First-principles data

Task: estimate the ωB97X-D3(BJ) result for gaseous Nb(NtBu)Br3⁻ (doublet, anion of: tribromo(tert-butylimido)niobium).
Answer: minimum Hirshfeld spin population on any Br atom 0.03 and highest Br Hirshfeld spin population 0.08